formula & space group & theory & result \\
\hline
AgBr & F-43m & r2SCAN & largest e$_{33}$ over all crystal orientations 0.37 C/m2; piezoelectric voltage coefficient g$_{33}$ along the direction of its maximum 551.2 mV m/N; hydrostatic piezoelectric coefficient d$_{h}$ 0.0 pC/N; maximum electromechanical coupling coefficient k_t² 6.0 %; maximum thickness-shear mode (TSM) coupling k² 30.3 %; maximum effective transverse piezoelectric coefficient e$_{31}$,f 0.47 C/m2 \\
zinc-blende BrLi & - & r2SCAN & largest e$_{33}$ over all crystal orientations 0.20 C/m2; maximum longitudinal piezoelectric coefficient d$_{33}$ 9.1 pC/N; piezoelectric voltage coefficient g$_{33}$ along the direction of its maximum 209.3 mV m/N; largest shear component of the piezoelectric tensor d$_{ij}$ 15.8 pC/N; hydrostatic piezoelectric coefficient d$_{h}$ 0.0 pC/N; maximum electromechanical coupling coefficient k_t² 2.6 % \\